{"compound": "interstitial H near the GeO₂/Ge(001) interface", "system": "2.5 Å into the Ge from interface 2, bonded to 1 O at charge +1, bonded to 1 Ge at charge -1", "method": "r2SCAN", "remark": "one site in one model; one charge is only metastable; includes a wider rearrangement of the stack; the same calculation in HSE06 missed its lab check", "Fermi energy relative to the Ge VBM at which charge states 0 and -1 are equally stable [eV]": -0.04}